Simulation summary

We ran r2SCAN meta-GGA on Ac2FeN3 in Immm and found that its Fe 3d PDOS per atom integrated over occupied states is 6.2, its barycentre of the filled part of the Fe 3d band referenced to the valence band edge Ev is -3.07 eV, its Ac 6d PDOS per atom integrated over occupied states is 1.4, its barycentre of the filled part of the Ac 6d band referenced to the valence band edge Ev is -2.25 eV, its Ac 5f PDOS per atom integrated over occupied states is 0.4 and its barycentre of the filled part of the Ac 5f band referenced to the valence band edge Ev is -2.09 eV. When BaSr2CaPd in P4/mmm is calculated with r2SCAN meta-GGA, the Ba 5p PDOS per atom integrated over occupied states is 6.0, the mean energy of the filled barium 5p states measured from the Fermi level is -14.92 eV, the Pd 4d PDOS per atom integrated over occupied states is 9.7 and the mean energy of the filled palladium 4d states measured from the Fermi level is -2.88 eV. When Zr2RuPtSb2 in I-42d is calculated with r2SCAN meta-GGA, the Zr 4d PDOS per atom integrated over occupied states is 3.0, the barycentre of the filled part of the Zr 4d band referenced to the valence band edge Ev is -2.05 eV, the Ru 4d PDOS per atom integrated over occupied states is 7.6, the barycentre of the filled part of the Ru 4d band referenced to the valence band edge Ev is -1.84 eV, the Pt 5d PDOS per atom integrated over occupied states is 8.9 and the barycentre of the filled part of the Pt 5d band referenced to the valence band edge Ev is -3.95 eV. When FeSnF4 in C2/c is calculated with r2SCAN+U, the Fe 3d PDOS per atom integrated over occupied states is 6.1, the barycentre of the filled part of the Fe 3d band referenced to the valence band edge Ev is -3.29 eV, the Sn 5s PDOS per atom integrated over occupied states is 1.7, the barycentre of the filled part of the Sn 5s band referenced to the valence band edge Ev is -4.88 eV, the Sn 5p PDOS per atom integrated over occupied states is 0.9 and the barycentre of the filled part of the Sn 5p band referenced to the valence band edge Ev is -5.33 eV. We ran r2SCAN+rVV10 on TlScGeI6 in P312 and found that its Ge 4p PDOS per atom integrated over occupied states is 1.9, its I 5p PDOS per atom integrated over occupied states is 5.3 and its barycentre of the filled part of the I 5p band referenced to the valence band edge Ev is -1.88 eV. We ran r2SCAN meta-GGA on BaCu2(AsO4)2 in P21/c and found that its As 4p PDOS per atom integrated over occupied states is 1.2, its barycentre of the filled part of the As 4p band referenced to the valence band edge Ev is -5.43 eV, its O 2p PDOS per atom integrated over occupied states is 5.1 and its barycentre of the filled part of the O 2p band referenced to the valence band edge Ev is -3.23 eV. We ran r2SCAN meta-GGA on YRh3As2 in C2/m and found that its Y 4d PDOS per atom integrated over occupied states is 2.1, its mean energy of the filled yttrium 4d states measured from the Fermi level is -3.03 eV, its Rh 4d PDOS per atom integrated over occupied states is 8.2, its mean energy of the filled rhodium 4d states measured from the Fermi level is -2.86 eV, its As 4s PDOS per atom integrated over occupied states is 1.5 and its mean energy of the filled arsenic 4s states measured from the Fermi level is -12.46 eV. We ran r2SCAN+rVV10 on Au(AsF6)2 in P-1 and found that its F 2p PDOS per atom integrated over occupied states is 5.5 and its barycentre of the filled part of the F 2p band referenced to the valence band edge Ev is -3.41 eV. We ran r2SCAN+rVV10 on RbSbS2 in P-1 and found that its Rb 4p PDOS per atom integrated over occupied states is 6.0, its barycentre of the filled part of the Rb 4p band referenced to the valence band edge Ev is -10.15 eV, its Sb 5s PDOS per atom integrated over occupied states is 1.8, its barycentre of the filled part of the Sb 5s band referenced to the valence band edge Ev is -8.16 eV, its Sb 5p PDOS per atom integrated over occupied states is 2.5 and its S 3p PDOS per atom integrated over occupied states is 4.8. When Bi2PtO4 in P4/ncc is calculated with r2SCAN meta-GGA, the O 2p PDOS per atom integrated over occupied states is 4.8 and the mean energy of the filled oxygen 2p states measured from the Fermi level is -5.64 eV. When RbNp2F8 in C2/m is calculated with r2SCAN+U, the Rb 4p PDOS per atom integrated over occupied states is 6.0, the barycentre of the filled part of the Rb 4p band referenced to the valence band edge Ev is -10.28 eV, the Np 6d PDOS per atom integrated over occupied states is 1.0, the barycentre of the filled part of the Np 6d band referenced to the valence band edge Ev is -6.34 eV, the Np 5f PDOS per atom integrated over occupied states is 3.8 and the barycentre of the filled part of the Np 5f band referenced to the valence band edge Ev is -1.36 eV. When Ba2Ag4In3Ga in P-4m2 is calculated with r2SCAN meta-GGA, the In 5p PDOS per atom integrated over occupied states is 2.5, the mean energy of the filled indium 5p states measured from the Fermi level is -2.03 eV, the Ga 4s PDOS per atom integrated over occupied states is 1.5, the mean energy of the filled gallium 4s states measured from the Fermi level is -5.70 eV, the Ga 4p PDOS per atom integrated over occupied states is 2.4 and the mean energy of the filled gallium 4p states measured from the Fermi level is -2.11 eV. We ran r2SCAN meta-GGA on La6Ag3Ga in P21/m and found that its Ga 4s PDOS per atom integrated over occupied states is 1.2, its mean energy of the filled gallium 4s states measured from the Fermi level is -5.83 eV, its Ga 4p PDOS per atom integrated over occupied states is 2.2 and its mean energy of the filled gallium 4p states measured from the Fermi level is -1.27 eV. We ran r2SCAN+rVV10 on Ca3SbP in Pmmn and found that its Sb 5s PDOS per atom integrated over occupied states is 1.8, its barycentre of the filled part of the Sb 5s band referenced to the valence band edge Ev is -8.16 eV, its Sb 5p PDOS per atom integrated over occupied states is 4.9, its barycentre of the filled part of the Sb 5p band referenced to the valence band edge Ev is -1.22 eV, its P 3p PDOS per atom integrated over occupied states is 5.0 and its barycentre of the filled part of the P 3p band referenced to the valence band edge Ev is -1.62 eV. When Li4CrGeO6 in C2 is calculated with r2SCAN+U, the O 2p PDOS per atom integrated over occupied states is 5.1 and the barycentre of the filled part of the O 2p band referenced to the valence band edge Ev is -2.94 eV. We ran r2SCAN meta-GGA on TaGa2Al in I-4m2 and found that its Ta 5d PDOS per atom integrated over occupied states is 4.4, its mean energy of the filled tantalum 5d states measured from the Fermi level is -2.80 eV, its Ga 4s PDOS per atom integrated over occupied states is 1.0, its mean energy of the filled gallium 4s states measured from the Fermi level is -7.32 eV, its Ga 4p PDOS per atom integrated over occupied states is 2.1 and its mean energy of the filled gallium 4p states measured from the Fermi level is -4.62 eV.